compound; space group; case; functional; surface energy [J/m²]
MnAl4N5; I-4; (3 1 2)-oriented surface; r²SCAN; 2.07
Cs5CI4; P-1; (3-11) surface; r²SCAN; 0.13